{"formula": "EuCuAs", "sg": "P6_3/mmc", "xc": "r²SCAN+rVV10", "bulk modulus [GPa]": 74}
{"formula": "CsNaBe2F6", "sg": "P2_1", "xc": "r²SCAN", "bulk modulus [GPa]": 22}
{"formula": "NiCuZn2", "sg": "Fm-3m", "xc": "r²SCAN", "bulk modulus [GPa]": 153}
{"formula": "MgBe4S5", "sg": "I-4", "xc": "r²SCAN", "bulk modulus [GPa]": 88}
{"formula": "GdIr4Sn2", "sg": "I4/mcm", "xc": "PBE", "bulk modulus [GPa]": 148}
{"formula": "LuIrSe3", "sg": "R-3", "xc": "r²SCAN", "bulk modulus [GPa]": 92}
{"formula": "CeThN2", "sg": "P4/nmm", "xc": "r²SCAN", "bulk modulus [GPa]": 152}
{"formula": "YOsP", "sg": "Pnma", "xc": "r²SCAN", "bulk modulus [GPa]": 162}
{"formula": "RbRu2GeAs", "sg": "I4mm", "xc": "r²SCAN", "bulk modulus [GPa]": 40}
{"formula": "TlAl2AsO6", "sg": "P-3", "xc": "r²SCAN+rVV10", "bulk modulus [GPa]": 55}
{"formula": "Mg3CuAu2Al3", "sg": "P-62m", "xc": "r²SCAN", "bulk modulus [GPa]": 73}
{"formula": "MgTa2S4", "sg": "Pnnm", "xc": "r²SCAN", "bulk modulus [GPa]": 91}
{"formula": "HfHg2", "sg": "I4/mmm", "xc": "r²SCAN", "bulk modulus [GPa]": 96}
{"formula": "WCr2RuRh6", "sg": "Amm2", "xc": "r²SCAN", "bulk modulus [GPa]": 251}
{"formula": "Cu2TiGa", "sg": "Fm-3m", "xc": "r²SCAN", "bulk modulus [GPa]": 152}
{"formula": "MgGa4", "sg": "I4/m", "xc": "PBE", "bulk modulus [GPa]": 48}